Simulation summary

## Mn2Sn in Fm-3m
r²SCAN+rVV10 results
magnetic moment: 0.00 μB/atom
expt.: Mn2Sn (P63/mmc): saturation moment per atom = 0.9 μB

## BaCaZr2O6 in R3
DFT (r2SCAN) results
magnetic moment: 0.00 μB/atom

## Ag2Zn2S3 in F222
r²SCAN+rVV10 results
magnetic moment: 0.00 μB/atom

## K5Ag6TbCu2F32 in P2
hybrid DFT (HSE06) results
remark: 4f moments left out
magnetic moment: 0.00 μB/atom

## NbZnAlSi in P4/nmm
DFT (r2SCAN) results
magnetic moment: 0.00 μB/atom

## Ag4PtSe3 in P21/c
r²SCAN+rVV10 results
magnetic moment: 0.00 μB/atom

## CaAlC2 in C2/m
r²SCAN+rVV10 results
magnetic moment: 0.00 μB/atom

## Nb2VS4 in Pmma
r²SCAN+rVV10 results
magnetic moment: 0.00 μB/atom

## Ga2Si in P-1
DFT (r2SCAN) results
magnetic moment: 0.00 μB/atom

## dicalcium silicide in P-62m
DFT (r2SCAN) results
magnetic moment: 0.00 μB/atom

## Sr3Nb2O8 in R-3m
r²SCANh results
magnetic moment: 0.00 μB/atom

## TiNb2Fe4Sn in P4/mmm
DFT (r2SCAN) results
magnetic moment: 0.00 μB/atom

## Cu5AlO4 in Pnna
DFT (r2SCAN) results
magnetic moment: 0.00 μB/atom

## ScRu3Ge in P-6
DFT (r2SCAN) results
magnetic moment: 0.00 μB/atom

## MgIrAs2Se6 in C2/m
r²SCAN+rVV10 results
magnetic moment: 0.00 μB/atom

## Y7B3 in Cmcm
DFT (r2SCAN) results
magnetic moment: 0.00 μB/atom

## HfWN3 in Pnma
DFT (r2SCAN) results
magnetic moment: 0.00 μB/atom

## Zr3RuB4 in Pmmm
DFT (r2SCAN) results
remark: the magnetic order is undecided
magnetic moment: 0.01 μB/atom

## ScNiPt2 in P4/mmm
DFT (r2SCAN) results
magnetic moment: 0.16 μB/atom

## LaFe4Ga8 in I4/mmm
DFT (r2SCAN) results
magnetic moment: 0.00 μB/atom

## Bi2S5 in P63/mmc
r²SCAN+rVV10 results
magnetic moment: 0.00 μB/atom

## LiScO2 in I41/amd
DFT (r2SCAN) results
magnetic moment: 0.00 μB/atom

## W2SiO6 in P21/c
DFT (r2SCAN) results
magnetic moment: 0.00 μB/atom

## Ta4VB2As in I4/mcm
DFT (r2SCAN) results
magnetic moment: 0.00 μB/atom